First-principles data

compound, space group, method, result
AgIn3Y2, Pmm2, r²SCAN, C44 43.0 GPa; C55 45.0 GPa; C66 45.9 GPa
AgIn6Sc5, Immm, r²SCAN, C11 120 GPa; C12 55.0 GPa; C13 39.8 GPa; C22 101 GPa; C23 55.2 GPa; C33 120 GPa
Al8C3N4, R-3m, r²SCAN, C11 342 GPa; C12 139 GPa; C13 71.7 GPa; C33 409 GPa; C44 107 GPa; C14 -5.9 GPa
Ca2LaO6Ru, P-1, r²SCAN, C44 64.9 GPa; C55 57.4 GPa; C66 74.1 GPa; C14 3.4 GPa; C15 -0.4 GPa; C16 -5.4 GPa
Mo2Nb6Ta, C2/m, r²SCAN, C11 279 GPa; C12 143 GPa; C13 157 GPa; C22 299 GPa; C23 156 GPa; C33 270 GPa
O3SrTi, P21/m, r²SCAN, C46 0.6 GPa
AsP3, Cm, r²SCAN+rVV10, C44 57.0 GPa; C55 5.4 GPa; C66 14.8 GPa; C15 -0.3 GPa; C25 -1.5 GPa; C35 1.8 GPa
LaMgPdZn2, Imm2, r²SCAN, C44 33.2 GPa; C55 29.6 GPa; C66 24.0 GPa
Cu3Pd4Zr2, C2/m, r²SCAN, C46 7.7 GPa
La2Rh3Si, R-3m, r²SCAN, C11 213 GPa; C12 69.6 GPa; C13 97.4 GPa; C33 264 GPa; C44 15.1 GPa; C14 -1.8 GPa
Al4GaZn, P21/m, r²SCAN, C46 -3.9 GPa
Al2Ir, Cmcm, r²SCAN, C44 73.1 GPa; C55 99.1 GPa; C66 107 GPa
C6H8BrNO, P21/c, r²SCAN+rVV10, C11 18.8 GPa; C12 15.3 GPa; C13 14.5 GPa; C22 21.6 GPa; C23 16.7 GPa; C33 18.8 GPa
O3Pb2, Cmcm, r²SCAN+rVV10, C11 232 GPa; C12 43.9 GPa; C13 46.0 GPa; C22 110 GPa; C23 59.8 GPa; C33 143 GPa
Fe2Ni3Pt2, C2/m, r²SCAN, C11 281 GPa; C12 190 GPa; C13 158 GPa; C22 255 GPa; C23 185 GPa; C33 305 GPa
NOP, P1, r²SCAN, C24 -1.7 GPa; C25 0.1 GPa; C26 1.0 GPa; C34 1.9 GPa; C35 -0.6 GPa; C36 -2.3 GPa